Calculations on cubic RbAu in Fm-3m, No. 225 (temperature: 300) with Boltzmann equation in PET-MAD, on a structure that the potential relaxed and DFT didn't yield an average fractional linewidth Γ/ω at T = 300 K from the phonon BTE with an ML potential of 5.03 %.